rev-vdW-DF2 gives Pt(MeCp)Me3 adsorbed on bare TiN(100) (coverage 0.86 per nm², intact) (remark: the same calculation in r2SCAN+rVV10 missed its lab check; partly dissociated, with a bond stretched by over 18%) an adsorbate binding energy Eb (more negative = stronger binding) of -1.66 eV.
HSE06-D3//r²SCAN+rVV10 gives SiMe3(OH) adsorbed on hydroxylated monoclinic ZrO2(-111), with 4.5 bridging OH per nm² (coverage 0.75 per nm², intact) (remark: not checked against measurements; at best metastable, as a reacted form is lower in r2SCAN+rVV10; a bond of the surface opens) an adsorbate binding energy Eb (more negative = stronger binding) of -1.60 eV.
optB88-vdW//rev-vdW-DF2 gives CH₃CH₂CH₃(ads) on Al₃Ti(110) with Al termination (remark: the same calculation in rev-vdW-DF2 missed its lab check) an adsorption energy ΔE_ads (exothermic negative) of -0.33 eV and a formation energy ΔEf with respect to gaseous CH₄ and H₂ of 1.00 eV.
optB88-vdW//rev-vdW-DF2 gives atomic Zn adsorbed on Mo(110) (remark: the same calculation in rev-vdW-DF2 missed its lab check) an adsorption energy ΔE_ads (exothermic negative) of -1.45 eV and a formation energy with respect to Zn(s) of -0.40 eV.
r²SCAN+rVV10 gives SiH3Cl adsorbed on hydroxylated α-Al2O3(0001), with 15.3 bridging OH per nm² (coverage 0.73 per nm², intact) (remark: not checked against measurements) an adsorbate binding energy Eb (more negative = stronger binding) of -0.45 eV.
HSE06-D3//r²SCAN+rVV10 predicts that HfCl4 adsorbed on GaN(10-10), with one F on each top Ga and one H on each top N (coverage 1.01 per nm², intact) (remark: not checked against measurements; at best metastable, as a reacted form is lower in r2SCAN+rVV10) has an adsorbate binding energy Eb (more negative = stronger binding) of -1.74 eV.
r²SCAN+rVV10//rev-vdW-DF2 predicts that IrH(PF₃)₄/Ir(111) (remark: the same calculation in rev-vdW-DF2 missed its lab check; some starts fell apart, so it may be short-lived) has an adsorption energy ΔE_ads (exothermic negative) of -0.96 eV and a formation energy ΔEf with respect to solid iridium and gaseous HF, PH₃ and H₂ of -9.59 eV.
rev-vdW-DF2 predicts that atomic I adsorbed on Al/Sc-terminated Al3Sc(111) precovered with 13.8 Al per nm² (1.16 nm² cell) (remark: this method missed its lab check on clean surfaces) has an adsorption energy ΔE_ads (exothermic negative) of -2.70 eV and an E_ads − E_ads(clean surface), positive if weaker of 0.36 eV.
ωB97M-V//r²SCAN+rVV10 predicts that BuNH2 adsorbed on amorphous SiO2 with 2.1 OSiMe3 and 2.1 OH per nm² (coverage 0.69 per nm², intact) (remark: not checked against measurements; distant slab atoms move, so it may depend on the cell's size; one small patch, and a learned potential made the glass; the surface is metastable, as it has a lower form) has an adsorbate binding energy Eb (more negative = stronger binding) of -1.01 eV.
HSE06-D3//r²SCAN+rVV10 gives MeOH adsorbed on bare monoclinic HfO2(001) (coverage 0.95 per nm², intact) (remark: the surface is metastable, as it has a lower form; at best metastable, as a reacted form is lower in r2SCAN+rVV10) an adsorbate binding energy Eb (more negative = stronger binding) of -1.69 eV.
HSE06-D3//r²SCAN+rVV10 predicts that atomic O adsorbed on fluorinated anatase TiO2(001), with 4.7 terminal F per nm² (coverage 0.78 per nm²) (remark: not checked against measurements; the real surface's reconstruction is left out) has an adsorbate binding energy Eb (more negative = stronger binding) of -1.68 eV and a binding energy relative to ½ O₂ (negative = more stable than ½ O₂) of 1.04 eV.
rev-vdW-DF2//r²SCAN+rVV10 gives H₂O on the rutile GeO₂ (110) surface, bare (coverage 0.93 per nm², intact) (remark: depends on the slab's thickness) an adsorbate binding energy Eb (more negative = stronger binding) of -1.23 eV.
r²SCAN+rVV10 gives Ta(NtBu)(NEt2)3 adsorbed on β-Si3N4(0001) with 6.0 F and 6.0 NH per nm² (coverage 0.67 per nm², intact) (remark: not checked against measurements) an adsorbate binding energy Eb (more negative = stronger binding) of -0.93 eV.
RPBE-D3//r²SCAN+rVV10 gives SiHCl₃ adsorbed on F-terminated Si(100)-(2×1) with one F per dimer atom (coverage 0.85 per nm², intact) (remark: not checked against measurements; at best metastable, as a reacted form is lower in r2SCAN+rVV10) an adsorbate binding energy Eb (more negative = stronger binding) of -0.22 eV.
rev-vdW-DF2 predicts that CFCOH/Cu(111) (remark: this method missed its lab check) has an adsorption energy ΔE_ads (exothermic negative) of -2.68 eV and a formation energy ΔEf with respect to gaseous H₂O, CH₄, HF and H₂ of 4.46 eV.
RPBE-D3//r²SCAN+rVV10 gives AlMe2Cl adsorbed on amorphous InGaZnO4 with 6.9 OH per nm² (coverage 0.86 per nm², intact) (remark: not checked against measurements; one small patch, and a learned potential made the glass; counts from the monomer, though the vapour can be largely dimers; the surface is metastable, as it has a lower form; a bond of the surface opens) an adsorbate binding energy Eb (more negative = stronger binding) of -1.86 eV.